At the LAK level, Au (space group Fm-3m) shows an electronic DOS in a window of about ±0.2 eV centered on the Fermi energy of 0.279 states/eV per atom and a ⟨vF⟩ of 14.31 10⁵ m/s.
At the r²SCAN level, TiWO5 (space group No. 31) (+2.4% (001) biaxial strain) shows a V/N of 13.6 Å^3/atom.